First-principles data

* calcium platinum silicide (Ca3Pt4Si4) (space group Immm, No. 71): DFT-r2SCAN heat of formation -0.97 eV per atom
* intermetallic BaCa2Ga4 (space group Immm, No. 71): DFT-r2SCAN DOS at the Fermi level 0.61 per eV per atom
* CsAg3SeS (space group P3m1, No. 156): r2SCAN+rVV10 EFG tensor eigenvalue V_zz for Se 12.9 ×10²¹ V/m², η of the EFG at Se 0.00, EFG tensor eigenvalue V_zz for S 4.12 ×10²¹ V/m², η of the EFG at S 0.00, modulus of the sulfur nuclear quadrupole coupling e²Qq/h 6.91 MHz, highest pure quadrupole resonance frequency of sulfur 3.46 MHz
* nickel hafnium telluride (NiHfTe2) (space group Cmce, No. 64): r2SCAN+rVV10 minimum Ni–Te interatomic distance 2.56 Å, minimum Ni–Hf interatomic distance 2.64 Å
* potassium sodium protactinium selenide (K2NaPaSe4) (space group P2/m, No. 10): r2SCAN+rVV10 electron m* (∥ b) 3.4 mₑ
* intermetallic Pd8AuAl2 (space group C2/m, No. 12): DFT-r2SCAN heat of formation -0.50 eV per atom
* L10 NiCu (space group P4/mmm): DFT-r2SCAN imaginary part of the interband dielectric function at 3 eV 11, imaginary part of the interband dielectric function at 5 eV 5.4
* Li2EuSiSe4 (space group I-42m, No. 121): DFT-r2SCAN mean Li Bader volume 4.0 Å^3, mean Eu Bader volume 21.9 Å^3, mean Si Bader volume 7.9 Å^3, mean Se Bader volume 37.1 Å^3
* Sr2NiPd4As3 (space group P-4m2): DFT-r2SCAN EFG tensor eigenvalue V_zz for Sr -0.50 ×10²¹ V/m², η of the EFG at Sr 0.87, modulus of the strontium nuclear quadrupole coupling e²Qq/h 3.72 MHz, highest pure quadrupole resonance frequency of strontium 0.581 MHz, EFG tensor eigenvalue V_zz for Ni -3.89 ×10²¹ V/m², η of the EFG at Ni 0.00
* FePt2Cu (space group P4/mmm): DFT-r2SCAN number of electrons in occupied 3d states per Fe atom 6.5, occupied Fe 3d band centre relative to E_F -3.50 eV, number of electrons in occupied 5d states per Pt atom 9.1, occupied Pt 5d band centre relative to E_F -3.48 eV, number of electrons in occupied 3d states per Cu atom 9.7, occupied Cu 3d band centre relative to E_F -2.38 eV
* CoNb3(PO4)6 (space group P1): DFT-HSE06 magnitude of the largest Co magnetic moment within atomic spheres 3.20 Bohr magnetons, magnitude of the largest O magnetic moment within atomic spheres 0.10 Bohr magnetons
* intermetallic ScZrPt2Zn2 (space group P-3m1, No. 164): DFT-r2SCAN real part of the dielectric constant at a wavelength of 633 nm -0.81, imaginary part of the dielectric constant at a wavelength of 633 nm 13